Calculated properties

* TiCr₂ in Fd3̄m, cubic, Lu_Ti, 1 in every 8 substituted: MS1 substitution energy 1.73 eV